First-principles data

According to EV93, the neutral V_Be defect in BeAl2Te4 (space group I-4) (35-atom host supercell) has a calculated widest gap near the Fermi level of 1.897 eV and a calculated gap between filled and empty levels of 0.000 eV.

According to DD-RSH-CAM, Zn2PBr (space group P-4m2) has a calculated widest gap near the Fermi level of 2.818 eV and a calculated gap between filled and empty levels of 2.818 eV.

According to LDA, the C_N defect (site 2 of 6) in In2AlN3 (space group P3m1) (substituted fraction x = 1/18) has a calculated widest gap near the Fermi level of 0.303 eV and a calculated gap between filled and empty levels of 0.000 eV.

At the DD-r²SCANH level, Zn2SeTe (space group P3m1) shows a calculated widest gap near the Fermi level of 1.783 eV and a calculated gap between filled and empty levels of 1.783 eV. As measured, ZnSe0.5Te0.5 (alloy, F-43m) has a band gap of 2.12 eV.

According to GW (G₀W₀@r²SCAN), HfGeO4 (space group C2/c) has a calculated widest gap near the Fermi level of 6.587 eV and a calculated gap between filled and empty levels of 6.587 eV.

At the r2SCAN level, the Se_P defect (site 2 of 2) in Sr8AuP5 (space group I-4) (substituted fraction x = 1/10) shows a calculated widest gap near the Fermi level of 0.964 eV and a calculated gap between filled and empty levels of 0.000 eV.

According to DD-PBE0+SOC, a neutral S vacancy (site 3 of 4) in Zn8S4Se3Te (space group P3m1) (48-atom cell) has a calculated widest gap near the Fermi level of 0.997 eV and a calculated gap between filled and empty levels of 0.997 eV.

According to HSE06, the Cl_O defect (site 2 of 4) in CaSbO4 (space group P-1) (substituted fraction x = 1/16) has a calculated widest gap near the Fermi level of 1.473 eV, a calculated gap between filled and empty levels of 1.361 eV, a net spin moment of the cell of 1 μB and a largest spin moment on one atom of 0.164 μB.